Computed values

Formula  Symmetry  System  Theory  Remark  Gallium-69 contact hyperfine constant [MHz]  Dipolar hyperfine coupling T(⁶⁹Ga) (A∥ = A_iso + 2T) [MHz]
wurtzite GaN  P63mc  Fe on Ga's site next to a vacancy of N, charge +1, spin 5/2, about Cs symmetry, nucleus: Ga with 4 N at 1.94 to 1.96 Å, 3.19 Å from the atom with the most spin, mean of 2 alike  PBEsol on HSE06 geometries  the isotropic part lacks core polarization  11.4  1.55